Simulation summary

| compound | space group | functional | volume [Å³ per atom] |
|---|---|---|---|
| LiTaO2 | R-3m, no. 166 | DFT (r2SCAN) | 10 |